## dissociation of adsorbed Si₂H₆ into adsorbed SiH₃SiH₂ and H on F-precovered Mo(110) (7.1 F atoms per nm²), in-plane cell area 1.12 nm²
optB88-vdW//rev-vdW-DF2 results
remark: not checked against measurements; the layer rearranges into a higher form than its reference, and a lower one may exist; an adsorbate has partly split; an adsorbed state may be short-lived; it may split as it lands
reaction energy for separately adsorbed reactants and products: -1.02 eV